First-principles data

formula, space group, functional, remark, result
La23MoO24(O2)12, Pm, r²SCAN, -, largest atomic magnetic moment 1.66 μB; magnetisation μ_0M 0.03 T
CaGd2O3, I4/mmm, r²SCAN, -, largest atomic magnetic moment 6.96 μB; magnetisation μ_0M 0.00 T; absolute DOS spin polarization at E_F 0.00 %; energy advantage of parallel spin alignment over the best alternative arrangement -49 meV per magnetic atom
Ag23SnTcSb7O32, C2, r²SCAN, -, largest atomic magnetic moment 1.10 μB; magnetisation μ_0M 0.01 T
NaGdAu14Se16, C2/m, r2SCAN+rVV10, the magnetic order is undecided, largest atomic magnetic moment 6.96 μB; magnetisation μ_0M 0.11 T; energy advantage of parallel spin alignment over the best alternative arrangement -2 meV per magnetic atom
BaGdFe3B3F, P4/nmm, r²SCAN, the magnetic order is undecided, largest atomic magnetic moment 7.08 μB; magnetisation μ_0M 0.41 T; absolute DOS spin polarization at E_F 54 %; energy advantage of parallel spin alignment over the best alternative arrangement -8 meV per magnetic atom
NaGdOs3Si3, P4/nmm, r²SCAN, the magnetic order is undecided, largest atomic magnetic moment 7.05 μB; magnetisation μ_0M 0.58 T; absolute DOS spin polarization at E_F 9 %; energy advantage of parallel spin alignment over the best alternative arrangement 0.0 meV per magnetic atom
Ca2Zr3Ge4, Pnma, r²SCAN, -, largest atomic magnetic moment 0.38 μB; magnetisation μ_0M 0.00 T; absolute DOS spin polarization at E_F 0.00 %; energy advantage of parallel spin alignment over the best alternative arrangement -4.4 meV per magnetic atom
K6MnSe4, P6_3mc, r2SCAN+rVV10, -, largest atomic magnetic moment 4.29 μB; magnetisation μ_0M 0.00 T; energy advantage of parallel spin alignment over the best alternative arrangement -1 meV per magnetic atom